{"formula": "amorphous InGaZnO4", "case": "O atom (bonded to 2 In and 2 Zn; 3.53 Å from the defect) at interstitial H (charge -1; as a hydroxyl; nearest metals Ga at 2.5 Å, In at 2.7 Å, In at 2.9 Å, In at 2.9 Å and Zn at 3.0 Å)", "xc": "r2SCAN", "remark": "not checked against measurements; a learned potential made the glass; it may ionize in a larger cell; metals trap two of the electrons, and in HSE06 such forms are almost never as stable as charge +1; includes a lasting rearrangement of the glass; without the cell's charged background, about 0.2 eV higher per unit of positive charge; with the core hole its sign may differ", "O 1s binding energy shift without final-state effects, relative to the O average in the defect-free film [eV]": 0.34, "change in the atom's initial-state O 1s binding energy on introducing the defect [eV]": -0.02}
{"formula": "amorphous oxide with a metal composition of In:Ga:Zn = 3:1:1", "case": "O atom (neighbours In at 2.12 Å (which has 6 O), In at 2.19 Å (5 O), In at 2.20 Å (6 O), In at 2.25 Å (6 O)), melt-quench model no. 3, without defects", "xc": "r2SCAN", "remark": "not checked against measurements; a learned potential made the glass", "O 1s binding energy shift without final-state effects, relative to the O average in the defect-free film [eV]": 0.08}
{"formula": "amorphous In-Ga-Zn oxide (In:Ga:Zn = 4:2:3)", "case": "O atom (bonded to 1 In, 2 Ga and 1 Zn; to 1 In and 2 Ga without the defect; 3.68 Å from the defect) at interstitial H (charge -1; as a hydroxyl; nearest metals Ga at 2.4 Å, Zn at 2.6 Å, Zn at 2.8 Å, In at 2.9 Å and Ga at 3.0 Å)", "xc": "r2SCAN", "remark": "not checked against measurements; a learned potential made the glass; metals trap two of the electrons, and in HSE06 such forms are almost never as stable as charge +1; without the cell's charged background, about 0.2 eV higher per unit of positive charge; with the core hole its sign may differ", "O 1s binding energy shift without final-state effects, relative to the O average in the defect-free film [eV]": 0.04, "change in the atom's initial-state O 1s binding energy on introducing the defect [eV]": 0.44}
{"formula": "amorphous In-Zn-O with In:Zn = 1:3", "case": "O atom (bonded to 1 In and 3 Zn; 3.74 Å from the defect) at interstitial H (charge -1; as H on metal; nearest metals Zn at 1.6 Å, Zn at 1.7 Å, Zn at 2.6 Å, Zn at 2.6 Å and Zn at 2.8 Å)", "xc": "r2SCAN", "remark": "not checked against measurements; a learned potential made the glass; usually not the lowest form at this charge; includes a lasting rearrangement of the glass; without the cell's charged background, about 0.2 eV higher per unit of positive charge; with the core hole its sign may differ", "O 1s binding energy shift without final-state effects, relative to the O average in the defect-free film [eV]": -0.10, "change in the atom's initial-state O 1s binding energy on introducing the defect [eV]": -0.14}
{"formula": "amorphous oxide with a metal composition of In:Ga:Zn = 1:3:2", "case": "O atom (bonded to 3 Ga; 3.54 Å from the defect) at interstitial H (charge -1; as H on metal; nearest metals Ga at 1.6 Å, Zn at 1.8 Å, Ga at 3.0 Å, Ga at 3.3 Å and Zn at 3.4 Å)", "xc": "r2SCAN", "remark": "not checked against measurements; a learned potential made the glass; usually not the lowest form at this charge; without the cell's charged background, about 0.2 eV higher per unit of positive charge; with the core hole its sign may differ", "O 1s binding energy shift without final-state effects, relative to the O average in the defect-free film [eV]": -0.19, "change in the atom's initial-state O 1s binding energy on introducing the defect [eV]": -0.31}
{"formula": "amorphous Al2O3 on amorphous InGa3Zn2O8", "case": "model's only O atom bonded to two Al, one Ga and one In in the amorphous Al2O3 in a stack", "xc": "PBEsol on HSE06 geometries", "remark": "atoms' shifts narrowly missed their lab check; one small model of the interface; includes this model's interface dipole", "O 1s binding energy shift without final-state screening, with zero at the mean line inside the amorphous InGa3Zn2O8 film [eV]": -0.31}
{"formula": "amorphous In-Zn-O with In:Zn = 1:1", "case": "O atom (bonded to 2 In and 2 Zn; 3.56 Å from the defect) at an O vacancy (charge +2; the missing O was bonded to 1 In and 3 Zn; nearest metals Zn at 1.9 Å, In at 2.1 Å, Zn at 2.2 Å, Zn at 3.1 Å and Zn at 3.2 Å)", "xc": "r2SCAN", "remark": "not checked against measurements; a learned potential made the glass; without the cell's charged background, about 0.2 eV higher per unit of positive charge; with the core hole its sign may differ", "O 1s binding energy shift without final-state effects, relative to the O average in the defect-free film [eV]": -0.44, "change in the atom's initial-state O 1s binding energy on introducing the defect [eV]": -0.17}
{"formula": "amorphous Ga2O3", "case": "O atom (bonded to 3 Ga; 2.38 Å from the defect) at interstitial H (charge -1; as H on metal; nearest metals Ga at 1.5 Å, Ga at 2.9 Å, Ga at 2.9 Å, Ga at 3.0 Å and Ga at 3.0 Å)", "xc": "r2SCAN", "remark": "not checked against measurements; a learned potential made the glass; usually not the lowest form at this charge; includes a lasting rearrangement of the glass; without the cell's charged background, about 0.2 eV higher per unit of positive charge; with the core hole its sign may differ", "O 1s binding energy shift without final-state effects, relative to the O average in the defect-free film [eV]": 0.08, "change in the atom's initial-state O 1s binding energy on introducing the defect [eV]": 0.06}
{"formula": "amorphous Ga-Zn-O with Ga:Zn = 1:2", "case": "O atom (neighbours Ga at 1.86 Å (which has 4 O), Zn at 2.01 Å (3 O), Zn at 2.05 Å (4 O), Zn at 2.15 Å (4 O); 2.57 Å from the defect) at an O vacancy holding one H (charge -1; as H on metal; the missing O was bonded to 1 Ga and 3 Zn; nearest metals Zn at 1.5 Å, Zn at 1.6 Å, Zn at 1.8 Å, Zn at 2.0 Å and Zn at 3.3 Å)", "xc": "r2SCAN", "remark": "not checked against measurements; a learned potential made the glass; metals trap two of the electrons, and in HSE06 such forms are almost never as stable as charge +1; without the cell's charged background, about 0.2 eV higher per unit of positive charge; with the core hole its sign may differ", "O 1s binding energy shift without final-state effects, relative to the O average in the defect-free film [eV]": 0.38, "change in the atom's initial-state O 1s binding energy on introducing the defect [eV]": 0.63}
{"formula": "amorphous oxide with a metal composition of In:Ga:Zn = 1:2:1", "case": "O atom (bonded to 1 In and 2 Ga; 3.74 Å from the defect) at an O vacancy (charge +2; the missing O was bonded to 2 Ga and 1 Zn; nearest metals Zn at 2.1 Å, Ga at 2.7 Å, Ga at 2.9 Å, Ga at 3.3 Å and Ga at 3.3 Å)", "xc": "r2SCAN", "remark": "not checked against measurements; a learned potential made the glass; includes a lasting rearrangement of the glass; without the cell's charged background, about 0.2 eV higher per unit of positive charge; with the core hole its sign may differ", "O 1s binding energy shift without final-state effects, relative to the O average in the defect-free film [eV]": 0.14, "change in the atom's initial-state O 1s binding energy on introducing the defect [eV]": -0.10}
{"formula": "amorphous In-Zn oxide (In:Zn = 1:5)", "case": "O atom (bonded to 1 In and 3 Zn; 3.43 Å from the defect) at interstitial H (charge -1; as a hydroxyl; nearest metals Zn at 2.4 Å, Zn at 2.5 Å, Zn at 2.5 Å, Zn at 2.6 Å and Zn at 2.7 Å)", "xc": "r2SCAN", "remark": "not checked against measurements; a learned potential made the glass; metals trap two of the electrons, and in HSE06 such forms are almost never as stable as charge +1; includes a lasting rearrangement of the glass; without the cell's charged background, about 0.2 eV higher per unit of positive charge; with the core hole its sign may differ", "O 1s binding energy shift without final-state effects, relative to the O average in the defect-free film [eV]": 0.15, "change in the atom's initial-state O 1s binding energy on introducing the defect [eV]": -0.12}
{"formula": "amorphous oxide with a metal composition of In:Ga:Zn = 1:1:2", "case": "O atom (bonded to 1 In, 1 Ga and 1 Zn; 3.87 Å from the defect) at an O vacancy (charge 0; the missing O was bonded to 2 Ga and 1 Zn; nearest metals Ga at 1.6 Å, Ga at 1.6 Å, Zn at 2.4 Å, Zn at 3.2 Å and Zn at 3.6 Å)", "xc": "r2SCAN", "remark": "not checked against measurements; a learned potential made the glass; with the core hole its sign may differ", "O 1s binding energy shift without final-state effects, relative to the O average in the defect-free film [eV]": -0.78, "change in the atom's initial-state O 1s binding energy on introducing the defect [eV]": -0.02}
{"formula": "amorphous In-Ga oxide (In:Ga = 1:1)", "case": "O atom (bonded to 2 In and 1 Ga; 3.90 Å from the defect) at interstitial H (charge -1; as a hydroxyl; nearest metals Ga at 2.4 Å, Ga at 2.5 Å, In at 2.7 Å, In at 2.7 Å and Ga at 2.7 Å)", "xc": "r2SCAN", "remark": "not checked against measurements; a learned potential made the glass; metals trap two of the electrons, and in HSE06 such forms are almost never as stable as charge +1; includes a lasting rearrangement of the glass; without the cell's charged background, about 0.2 eV higher per unit of positive charge; with the core hole its sign may differ", "O 1s binding energy shift without final-state effects, relative to the O average in the defect-free film [eV]": -0.14, "change in the atom's initial-state O 1s binding energy on introducing the defect [eV]": 0.13}
{"formula": "amorphous In-Ga-O with In:Ga = 2:1", "case": "O atom (bonded to 1 In and 2 Ga; 3.42 Å from the defect) at an O vacancy (charge 0; the missing O was bonded to 1 In and 2 Ga; nearest metals Ga at 2.0 Å, In at 2.1 Å, Ga at 2.3 Å, In at 2.4 Å and In at 3.2 Å)", "xc": "r2SCAN", "remark": "not checked against measurements; a learned potential made the glass; with the core hole its sign may differ", "O 1s binding energy shift without final-state effects, relative to the O average in the defect-free film [eV]": 0.34, "change in the atom's initial-state O 1s binding energy on introducing the defect [eV]": 0.34}
{"formula": "amorphous In-Ga-Zn oxide (In:Ga:Zn = 2:3:1)", "case": "O atom (bonded to 2 Ga and 1 Zn; 2.98 Å from the defect) at an O vacancy holding two H (charge 0; as two H on metals; the missing O was bonded to 1 In and 2 Ga; nearest metals Ga at 1.8 Å, In at 2.1 Å, Ga at 2.5 Å, Zn at 3.3 Å and Ga at 3.4 Å)", "xc": "r2SCAN", "remark": "not checked against measurements; a learned potential made the glass; with the core hole its sign may differ", "O 1s binding energy shift without final-state effects, relative to the O average in the defect-free film [eV]": -0.38, "change in the atom's initial-state O 1s binding energy on introducing the defect [eV]": -0.03}
{"formula": "amorphous In-Ga-O with In:Ga = 3:1", "case": "O atom (bonded to 4 In; to 3 In without the defect; 2.56 Å from the defect) at an O vacancy holding two H (charge 0; as two H on metals; the missing O was bonded to 3 In; nearest metals In at 1.9 Å, In at 2.1 Å, In at 2.1 Å, In at 3.7 Å and In at 3.7 Å)", "xc": "r2SCAN", "remark": "not checked against measurements; a learned potential made the glass; with the core hole its sign may differ", "O 1s binding energy shift without final-state effects, relative to the O average in the defect-free film [eV]": 0.04, "change in the atom's initial-state O 1s binding energy on introducing the defect [eV]": 0.07}
{"formula": "amorphous oxide with a metal composition of In:Ga:Zn = 2:2:1", "case": "O atom (bonded to 1 In, 2 Ga and 1 Zn; 3.07 Å from the defect) at interstitial H (charge -1; as H on metal; nearest metals Zn at 1.6 Å, In at 2.3 Å, In at 2.6 Å, Ga at 3.4 Å and In at 3.6 Å)", "xc": "r2SCAN", "remark": "not checked against measurements; a learned potential made the glass; usually not the lowest form at this charge; without the cell's charged background, about 0.2 eV higher per unit of positive charge; with the core hole its sign may differ", "O 1s binding energy shift without final-state effects, relative to the O average in the defect-free film [eV]": 0.16, "change in the atom's initial-state O 1s binding energy on introducing the defect [eV]": -0.06}
{"formula": "amorphous In-Ga-O with In:Ga = 1:5", "case": "O atom (bonded to 3 Ga; 2.90 Å from the defect) at an O vacancy (charge +2; the missing O was bonded to 1 In and 2 Ga; nearest metals Ga at 2.0 Å, In at 2.4 Å, Ga at 2.5 Å, Ga at 3.4 Å and Ga at 3.7 Å)", "xc": "r2SCAN", "remark": "not checked against measurements; a learned potential made the glass; the structure isn't a minimum in HSE06; includes a lasting rearrangement of the glass; without the cell's charged background, about 0.2 eV higher per unit of positive charge; with the core hole its sign may differ", "O 1s binding energy shift without final-state effects, relative to the O average in the defect-free film [eV]": -0.01, "change in the atom's initial-state O 1s binding energy on introducing the defect [eV]": 0.23}
{"formula": "amorphous In-Zn-O with In:Zn = 1:2", "case": "O atom (bonded to 4 Zn; 3.54 Å from the defect) at an O vacancy holding one H (charge +1; as H on metal; the missing O was bonded to 2 In and 2 Zn; nearest metals Zn at 1.9 Å, In at 2.1 Å, In at 2.3 Å, Zn at 2.9 Å and Zn at 3.5 Å)", "xc": "r2SCAN", "remark": "not checked against measurements; a learned potential made the glass; without the cell's charged background, about 0.2 eV higher per unit of positive charge; with the core hole its sign may differ", "O 1s binding energy shift without final-state effects, relative to the O average in the defect-free film [eV]": 0.48, "change in the atom's initial-state O 1s binding energy on introducing the defect [eV]": 0.09}
{"formula": "amorphous oxide with a metal composition of In:Ga:Zn = 5:1:6", "case": "O atom (bonded to 1 In and 3 Zn; 1.71 Å from the defect) at interstitial H (charge -1; as a hydroxyl; nearest metals Zn at 2.1 Å, In at 2.4 Å, Zn at 2.5 Å, Zn at 2.6 Å and Zn at 2.9 Å)", "xc": "r2SCAN", "remark": "not checked against measurements; a learned potential made the glass; the structure isn't a minimum in HSE06; it may ionize in a larger cell; metals trap two of the electrons, and in HSE06 such forms are almost never as stable as charge +1; includes a lasting rearrangement of the glass; without the cell's charged background, about 0.2 eV higher per unit of positive charge; with the core hole its sign may differ", "O 1s binding energy shift without final-state effects, relative to the O average in the defect-free film [eV]": 0.56, "change in the atom's initial-state O 1s binding energy on introducing the defect [eV]": 0.52}
{"formula": "amorphous oxide with a metal composition of In:Ga:Zn = 1:1:4", "case": "O atom (bonded to 4 Zn; 3.08 Å from the defect) at interstitial H (charge +1; as a hydroxyl; nearest metals Zn at 2.3 Å, Ga at 2.4 Å, Ga at 2.7 Å, Zn at 2.8 Å and Zn at 3.2 Å)", "xc": "r2SCAN", "remark": "not checked against measurements; a learned potential made the glass; includes a lasting rearrangement of the glass; without the cell's charged background, about 0.2 eV higher per unit of positive charge; with the core hole its sign may differ", "O 1s binding energy shift without final-state effects, relative to the O average in the defect-free film [eV]": -0.20, "change in the atom's initial-state O 1s binding energy on introducing the defect [eV]": -0.27}
{"formula": "amorphous oxide with a metal composition of In:Ga:Zn = 2:1:1", "case": "O atom (bonded to 1 In and 2 Ga; to 1 In, 2 Ga and 1 Zn without the defect; 2.15 Å from the defect) at an O vacancy (charge 0; the missing O was bonded to 2 In, 1 Ga and 1 Zn; nearest metals Zn at 1.4 Å, In at 2.3 Å, In at 2.4 Å, Ga at 2.4 Å and Zn at 3.5 Å)", "xc": "r2SCAN", "remark": "not checked against measurements; a learned potential made the glass; it may ionize in a larger cell; with the core hole its sign may differ", "O 1s binding energy shift without final-state effects, relative to the O average in the defect-free film [eV]": 0.29, "change in the atom's initial-state O 1s binding energy on introducing the defect [eV]": 0.50}
{"formula": "amorphous oxide with a metal composition of In:Ga:Zn = 2:1:2", "case": "O atom (neighbours Zn at 2.00 Å (which has 4 O), Zn at 2.03 Å (4 O), In at 2.08 Å (4 O), In at 2.20 Å (5 O); 2.93 Å from the defect) at an O vacancy (charge 0; the missing O was bonded to 2 In and 2 Zn; nearest metals Zn at 1.8 Å, In at 1.9 Å, Zn at 2.2 Å, In at 2.5 Å and In at 2.9 Å)", "xc": "r2SCAN", "remark": "not checked against measurements; a learned potential made the glass; it may ionize in a larger cell; with the core hole its sign may differ", "O 1s binding energy shift without final-state effects, relative to the O average in the defect-free film [eV]": 0.71, "change in the atom's initial-state O 1s binding energy on introducing the defect [eV]": 0.40}
{"formula": "amorphous oxide with a metal composition of In:Ga:Zn = 3:1:2", "case": "O atom (bonded to 1 In and 2 Ga; 3.95 Å from the defect) at interstitial H (charge -1; as a hydroxyl; nearest metals Zn at 2.5 Å, Ga at 2.6 Å, Zn at 2.6 Å, Zn at 2.6 Å and In at 2.7 Å)", "xc": "r2SCAN", "remark": "not checked against measurements; a learned potential made the glass; it may ionize in a larger cell; metals trap two of the electrons, and in HSE06 such forms are almost never as stable as charge +1; includes a lasting rearrangement of the glass; without the cell's charged background, about 0.2 eV higher per unit of positive charge; with the core hole its sign may differ", "O 1s binding energy shift without final-state effects, relative to the O average in the defect-free film [eV]": 0.18, "change in the atom's initial-state O 1s binding energy on introducing the defect [eV]": -0.19}
{"formula": "amorphous In-Ga-Zn oxide (In:Ga:Zn = 1:3:6)", "case": "O atom (bonded to 1 In, 1 Ga and 2 Zn; to 1 In, 1 Ga and 1 Zn without the defect; 2.71 Å from the defect) at an O vacancy holding one H (charge -1; as H on metal; the missing O was bonded to 1 In, 1 Ga and 2 Zn; nearest metals Ga at 1.9 Å, Zn at 2.0 Å, Zn at 2.3 Å, In at 2.9 Å and Zn at 3.5 Å)", "xc": "r2SCAN", "remark": "not checked against measurements; a learned potential made the glass; it may ionize in a larger cell; metals trap two of the electrons, and in HSE06 such forms are almost never as stable as charge +1; without the cell's charged background, about 0.2 eV higher per unit of positive charge; with the core hole its sign may differ", "O 1s binding energy shift without final-state effects, relative to the O average in the defect-free film [eV]": 0.07, "change in the atom's initial-state O 1s binding energy on introducing the defect [eV]": 0.08}
{"formula": "amorphous Ga-Zn-O with Ga:Zn = 1:5", "case": "O atom (bonded to 1 Ga and 3 Zn; 3.78 Å from the defect) at interstitial H (charge +1; as a hydroxyl; nearest metals Zn at 2.3 Å, Zn at 2.4 Å, Zn at 2.5 Å, Zn at 2.7 Å and Zn at 3.0 Å)", "xc": "r2SCAN", "remark": "not checked against measurements; a learned potential made the glass; without the cell's charged background, about 0.2 eV higher per unit of positive charge; with the core hole its sign may differ", "O 1s binding energy shift without final-state effects, relative to the O average in the defect-free film [eV]": 0.56, "change in the atom's initial-state O 1s binding energy on introducing the defect [eV]": 0.22}
{"formula": "amorphous In-Ga-O with In:Ga = 1:2", "case": "O atom (bonded to 2 In and 2 Ga; 3.73 Å from the defect) at interstitial H (charge +1; as a hydroxyl; nearest metals Ga at 2.4 Å, Ga at 2.4 Å, Ga at 2.7 Å, Ga at 2.8 Å and Ga at 3.0 Å)", "xc": "r2SCAN", "remark": "not checked against measurements; a learned potential made the glass; includes a lasting rearrangement of the glass; without the cell's charged background, about 0.2 eV higher per unit of positive charge; with the core hole its sign may differ", "O 1s binding energy shift without final-state effects, relative to the O average in the defect-free film [eV]": -0.08, "change in the atom's initial-state O 1s binding energy on introducing the defect [eV]": -0.06}